DFT results

tetragonal IrPtNi₃Al₅ (space group P4mm, #99) was studied in WC, where its mean density of states in a window of roughly ±0.2 eV centred on EF equals 0.341 states/eV per atom.
Within DFT-r2SCAN, tetragonal CdBeZn₂S₄ (space group I4̄2m, #121) is found to have a median photon energy hν for optical transitions of 6.844 eV.